Crystal & Space group & Case & Theory & Remark & Result \\
\hline
Ca2Ta2O7 & C2/m & self-trapped electron & DFT (r2SCAN) & - & E_trap 0.74 eV; energy level below the conduction band minimum 1.79 eV; structural distortion energy ΔE_dist 1.05 eV; hopping activation energy Ea 0.08 eV \\
monoclinic Li₄SeO₅ & C2/c & electron trapped by its own lattice distortion & DFT (r2SCAN) & - & E_trap 0.98 eV; energy level below the conduction band minimum 2.71 eV; structural distortion energy ΔE_dist 1.73 eV; hopping activation energy Ea 0.60 eV \\
tetragonal GaAgS₂ & - & electron trapped by its own lattice distortion & DFT (r2SCAN) & no self-trapped carrier was found & E_trap 0.00 eV \\
orthorhombic CdCsP₃O₉ & Pnma & small hole polaron & DFT (r2SCAN) & - & E_trap 0.93 eV; trap level above the valence band edge 2.53 eV; structural distortion energy ΔE_dist 1.60 eV \\
monoclinic TiPt₃Na₄O₈ & C2/m & small hole polaron & DFT (r2SCAN) & - & E_trap 0.28 eV; trap level above the valence band edge 0.81 eV; structural distortion energy ΔE_dist 0.53 eV \\
Y2MgSe4 & Fd-3m & self-trapped electron & r2SCAN+rVV10 & no self-trapped carrier was found & E_trap 0.00 eV \\
Ag2GeO3 & P212121 & self-trapped hole & DFT (r2SCAN) & - & E_trap 0.04 eV; trap level above the valence band edge 0.46 eV; structural distortion energy ΔE_dist 0.42 eV; hopping activation energy Ea 0.04 eV \\
orthorhombic perovskite InBiO₃ & Pna2₁ & small hole polaron & DFT (r2SCAN) & - & E_trap 0.46 eV; trap level above the valence band edge 1.18 eV; structural distortion energy ΔE_dist 0.72 eV; hopping activation energy Ea 0.13 eV \\
Ba2SiSe4 & P21/m & self-trapped electron & r2SCAN+rVV10 & - & E_trap 0.41 eV; energy level below the conduction band minimum 1.62 eV; structural distortion energy ΔE_dist 1.21 eV; hopping activation energy Ea 0.37 eV \\
monoclinic GaAgTeSe & Cc & electron trapped by its own lattice distortion & r2SCAN+rVV10 & no self-trapped carrier was found & E_trap 0.00 eV \\
tetragonal ordered Cd₀.₅Zn₀.₅S & P4̄m2 & small hole polaron & DFT (r2SCAN) & no self-trapped carrier was found & E_trap 0.00 eV \\
MgNH & P6/m & self-trapped hole & DFT (r2SCAN) & - & E_trap 0.41 eV; trap level above the valence band edge 1.30 eV; structural distortion energy ΔE_dist 0.89 eV; hopping activation energy Ea 0.08 eV \\
monoclinic ZnAs₂O₄ & P2₁/c & small hole polaron & r2SCAN+rVV10 & - & E_trap 0.39 eV; trap level above the valence band edge 1.35 eV; structural distortion energy ΔE_dist 0.96 eV; hopping activation energy Ea 0.20 eV \\
trigonal GaMgAgF₆ & P3̄1c & small hole polaron & DFT (r2SCAN) & - & E_trap 1.29 eV; trap level above the valence band edge 2.82 eV; structural distortion energy ΔE_dist 1.53 eV; hopping activation energy Ea 0.49 eV \\
orthorhombic NiCuSbS₃ & P2₁2₁2₁ & small hole polaron & DFT (r2SCAN) & no self-trapped carrier was found & E_trap 0.00 eV \\
Mg3CdTe4 & P-43m & self-trapped hole & r2SCAN+rVV10 & no self-trapped carrier was found & E_trap 0.00 eV \\
Nb3TeI7 & P3m1 & self-trapped hole & r2SCAN+rVV10 & - & E_trap 0.03 eV; trap level above the valence band edge 0.17 eV; structural distortion energy ΔE_dist 0.14 eV; hopping activation energy Ea 0.03 eV \\
monoclinic ordered In₀.₁₂₅Ga₀.₈₇₅N & Cm & small hole polaron & DFT (r2SCAN) & no self-trapped carrier was found & E_trap 0.00 eV \\
hexagonal ErPrH₂Cl₄ & P6̄m2 & electron trapped by its own lattice distortion & r2SCAN+rVV10 & - & E_trap 0.17 eV; energy level below the conduction band minimum 0.93 eV; structural distortion energy ΔE_dist 0.76 eV \\
trigonal Sc₂YN₃ & P3̄m1 & small hole polaron & DFT (r2SCAN) & no self-trapped carrier was found & E_trap 0.00 eV \\
CaAg2SiSe4 & I222 & self-trapped electron & r2SCAN+rVV10 & no self-trapped carrier was found & E_trap 0.00 eV \\
PoO2 & Fm-3m & self-trapped electron & DFT (r2SCAN) & no self-trapped carrier was found & E_trap 0.00 eV \\
monoclinic ErNaO₂ & C2/c & small hole polaron & DFT (r2SCAN) & - & E_trap 0.55 eV; trap level above the valence band edge 1.64 eV; structural distortion energy ΔE_dist 1.09 eV \\
FeNbSb half-Heusler & - & electron trapped by its own lattice distortion & DFT (r2SCAN) & no self-trapped carrier was found & E_trap 0.00 eV \\
dolomite-type BaTiB₂O₆ & - & electron trapped by its own lattice distortion & DFT (r2SCAN) & The perfect crystal gains by a distortion that a defect or a carrier set off in another calculation, so it is probably unstable at 0 K, and these numbers are for the undistorted form & E_trap 0.65 eV; energy level below the conduction band minimum 1.53 eV; structural distortion energy ΔE_dist 0.88 eV; hopping activation energy Ea 0.16 eV \\
Ruddlesden–Popper Ti₂Nd₂O₅S₂ & - & electron trapped by its own lattice distortion & DFT (r2SCAN) & no self-trapped carrier was found & E_trap 0.00 eV \\
orthorhombic La₃SbS₆ & Cmc2₁ & electron trapped by its own lattice distortion & r2SCAN+rVV10 & - & E_trap 0.50 eV; energy level below the conduction band minimum 1.51 eV; structural distortion energy ΔE_dist 1.01 eV \\
triclinic ordered Hf₀.₂₅Zr₀.₇₅O₂ & P1 & electron trapped by its own lattice distortion & DFT (r2SCAN) & - & E_trap 0.32 eV; energy level below the conduction band minimum 1.06 eV; structural distortion energy ΔE_dist 0.74 eV \\
perovskite ZrCaS₃ & Pnma & electron trapped by its own lattice distortion & DFT (r2SCAN) & no self-trapped carrier was found & E_trap 0.00 eV \\
alpha-NdB₃O₆ & - & electron trapped by its own lattice distortion & DFT (r2SCAN) & - & E_trap 1.26 eV; energy level below the conduction band minimum 4.06 eV; structural distortion energy ΔE_dist 2.80 eV \\
tetragonal Li₈N₂Se & I4₁md & electron trapped by its own lattice distortion & DFT (r2SCAN) & no self-trapped carrier was found & E_trap 0.00 eV \\
Al3BC3 & P63cm & self-trapped electron & DFT (r2SCAN) & no self-trapped carrier was found & E_trap 0.00 eV \\